{"compound": "ScIn3", "system": "(111) film, about 13 Å thick, with Mg for the outermost In", "method": "DFT (PBEsol)", "density of states within about 0.2 eV of the Fermi energy [states/eV per atom]": 0.809}
{"compound": "K2NiF4-type Ba2RuO4", "space_group": "I4/mmm, No. 139", "system": "(0 0 1) slab, 20.4 Å thick", "method": "DFT (PBE)", "density of states within about 0.2 eV of the Fermi energy [states/eV per atom]": 0.488, "spin polarisation in the vicinity of the Fermi level [%]": -18.98, "maximum local spin moment [μ_B]": 0.920}
{"compound": "Co2NiSi6", "space_group": "P-3m1, No. 164", "system": "(11-20) slab, 3.8 Å thick", "method": "DFT (PBEsol)", "density of states within about 0.2 eV of the Fermi energy [states/eV per atom]": 0.488}
{"compound": "indium monotelluride (InTe)", "system": "(110)-oriented film, t ≈ 13 Å, outermost In atoms replaced with Hg", "method": "DFT-LDA", "density of states within about 0.2 eV of the Fermi energy [states/eV per atom]": 0.306}
{"compound": "Pd2Ga", "space_group": "Pnma, No. 62", "system": "(0 0 1) slab, 3.9 Å thick", "method": "DFT (PBEsol)", "density of states within about 0.2 eV of the Fermi energy [states/eV per atom]": 0.615}
{"compound": "NbMoN2", "space_group": "P3m1, No. 156", "system": "(11-20) slab, 4.4 Å thick", "method": "DFT (r2SCAN)", "density of states within about 0.2 eV of the Fermi energy [states/eV per atom]": 0.528}
{"compound": "Co2C", "space_group": "Pnnm", "system": "(100) surface, 8.6 Å film", "method": "DFT (r2SCAN)", "density of states within about 0.2 eV of the Fermi energy [states/eV per atom]": 0.631, "spin polarisation in the vicinity of the Fermi level [%]": -48.35, "maximum local spin moment [μ_B]": 1.293}
{"compound": "tetragonal tin monophosphide", "system": "(1 1 0) slab, 10.8 Å thick", "method": "DFT-LDA", "remark": "doubtful", "density of states within about 0.2 eV of the Fermi energy [states/eV per atom]": 0.496}
{"compound": "ordered W0.5Mo0.5B2", "space_group": "R3m, No. 160", "system": "(11-20) slab, 4.5 Å thick", "method": "DFT (PBEsol)", "density of states within about 0.2 eV of the Fermi energy [states/eV per atom]": 0.255}
{"compound": "NaBi", "space_group": "P4/mmm", "system": "(110) surface, 9.6 Å film", "method": "AM05", "remark": "doubtful", "density of states within about 0.2 eV of the Fermi energy [states/eV per atom]": 0.391}
{"compound": "RuRh2CoAl4", "space_group": "P4mm, No. 99", "method": "DFT (PBEsol)", "density of states within about 0.2 eV of the Fermi energy [states/eV per atom]": 0.303, "Voigt–Reuss–Hill shear modulus [GPa]": 121.3, "VRH-averaged elastic modulus E [GPa]": 305.0, "elastic modulus C11 [GPa]": 355.9, "elastic modulus C12 [GPa]": 133.8, "elastic modulus C13 [GPa]": 135.8}
{"compound": "NaMoSO", "space_group": "R3m, No. 160", "system": "(11-20) slab, 7.6 Å thick", "method": "DFT (PBE)", "density of states within about 0.2 eV of the Fermi energy [states/eV per atom]": 0.359}
{"compound": "zinc tin nitride (ZnSnN2)", "space_group": "P-6m2, No. 187", "method": "DFT-LDA", "remark": "doubtful", "density of states within about 0.2 eV of the Fermi energy [states/eV per atom]": 0.107}
{"compound": "rock-salt ZrN", "space_group": "Fm-3m", "system": "(001) surface, 9.1 Å film", "method": "DFT (r2SCAN)", "density of states within about 0.2 eV of the Fermi energy [states/eV per atom]": 0.437}
{"compound": "TiIrSi2", "system": "(100)-oriented film, roughly 8 angstroms thick, using the ordered phase's crystallographic axes, outermost iridium atoms replaced by ruthenium", "method": "DFT (PBE)", "density of states within about 0.2 eV of the Fermi energy [states/eV per atom]": 0.594}
{"compound": "TiSn2Se6", "space_group": "C2/m, No. 12", "system": "2D sheet, number of layers: 2", "method": "DFT-LDA", "density of states within about 0.2 eV of the Fermi energy [states/eV per atom]": 0.283}
{"compound": "Si4C", "space_group": "R3m, No. 160", "system": "(11-20) slab, 5.2 Å thick", "method": "DFT (r2SCAN)", "density of states within about 0.2 eV of the Fermi energy [states/eV per atom]": 0.165}
{"compound": "copper (Cu)", "system": "(001)-oriented film, t ≈ 11 Å, outermost Cu atoms replaced with Pt", "method": "DFT (PBE)", "density of states within about 0.2 eV of the Fermi energy [states/eV per atom]": 0.668}
{"compound": "hcp ruthenium", "space_group": "P63/mmc, No. 194", "method": "r²SCAN+rVV10", "density of states within about 0.2 eV of the Fermi energy [states/eV per atom]": 0.745, "average band velocity magnitude at EF [10⁵ m/s]": 7.197}
{"compound": "Ti2CO", "space_group": "R-3m, No. 166", "system": "(11-20) slab, 9.0 Å thick", "method": "DFT (PBEsol)", "density of states within about 0.2 eV of the Fermi energy [states/eV per atom]": 0.353}
{"compound": "L21 MgNi2Sn", "method": "DFT (PBE)", "density of states within about 0.2 eV of the Fermi energy [states/eV per atom]": 0.514, "average band velocity magnitude at EF [10⁵ m/s]": 6.399}
{"compound": "Ag2CuAl", "space_group": "P3m1, No. 156", "system": "(11-20) slab, 5.7 Å thick", "method": "DFT (PBEsol)", "remark": "doubtful", "density of states within about 0.2 eV of the Fermi energy [states/eV per atom]": 0.398}
{"compound": "yttrium nitride (YN)", "system": "(001)-oriented film, t ≈ 7 Å, outermost Y atoms replaced with In", "method": "DFT (PBEsol)", "remark": "doubtful", "density of states within about 0.2 eV of the Fermi energy [states/eV per atom]": 0.289}
{"compound": "NiAuSn2", "space_group": "P-3m1", "system": "(11-20) surface, 12.5 Å film", "method": "DFT (PBE)", "density of states within about 0.2 eV of the Fermi energy [states/eV per atom]": 0.601}
{"compound": "Ag2Ga", "space_group": "P-62m, No. 189", "method": "DFT (PBE)", "remark": "doubtful", "density of states within about 0.2 eV of the Fermi energy [states/eV per atom]": 0.296}
{"compound": "Ag2Cu3Al5", "space_group": "C2/m, No. 12", "system": "(0 1 0) slab, 8.3 Å thick", "method": "DFT (PBEsol)", "density of states within about 0.2 eV of the Fermi energy [states/eV per atom]": 0.382}
{"compound": "Nb4CN2", "space_group": "I4/mmm, No. 139", "method": "DFT (r2SCAN)", "density of states within about 0.2 eV of the Fermi energy [states/eV per atom]": 0.439}
{"compound": "PdCd3", "space_group": "Pm-3m, No. 221", "system": "(1 1 1) slab, 4.8 Å thick", "method": "DFT (PBE)", "remark": "doubtful", "density of states within about 0.2 eV of the Fermi energy [states/eV per atom]": 0.349}
{"compound": "Ag2NiSn", "space_group": "P4/nmm, No. 129", "system": "(1 0 0) slab, 8.4 Å thick", "method": "DFT (PBEsol)", "density of states within about 0.2 eV of the Fermi energy [states/eV per atom]": 0.444}
{"compound": "hcp lanthanum", "method": "DFT (PBEsol)", "density of states within about 0.2 eV of the Fermi energy [states/eV per atom]": 1.839, "average band velocity magnitude at EF [10⁵ m/s]": 3.768}
{"compound": "SrLa", "space_group": "P-6m2, No. 187", "method": "SCAN", "density of states within about 0.2 eV of the Fermi energy [states/eV per atom]": 1.567, "average band velocity magnitude at EF [10⁵ m/s]": 2.466}
{"compound": "Cu3Ti-type Cu3Sn", "method": "DFT (PBEsol)", "density of states within about 0.2 eV of the Fermi energy [states/eV per atom]": 0.267}